{"compound": "SnAg2Se3", "space_group": "Cmc2_1", "experiment": "SnAg2Se3 (cubic): density 7.05 g/cm³ (synthesized at 6.5 GPa and 1000 C, X-ray density)", "method": "r2SCAN", "ρ_calc [g/cm3]": 5.66, "decomposition energy ΔEd (compound minus competing phases) [meV atom⁻¹]": 7, "cohesion energy [eV per atom]": 3.05}